Simulation summary

Compound	Symmetry	Case	Theory	Remark	Result
monoclinic hafnium oxide	-	oxygen divacancy (VO–VO), on O bonded to 4 Hf at 2.20 Å on average and O bonded to 4 Hf at 2.20 Å on average, magnetization 0 μB per cell at charge 0 and 1 μB per cell at charge -1, not the lowest-energy form at charge 0	DD-r2SCAN	-	mass-weighted atomic displacement between the relaxed 0 and -1 charge states 2.45 amu^½ Å; largest atom displacement on changing charge state, 0/-1 0.10 Å
α-Al2O3	R-3c	Na on Al's site, net spin 2 μB at charge +2 and 3 μB at charge +1, in a metastable form at charge +1	HISS	the spin is unsure	mass-weighted atomic displacement between the relaxed +2 and +1 charge states 3.19 amu^½ Å; largest atom displacement on changing charge state, +2/+1 0.44 Å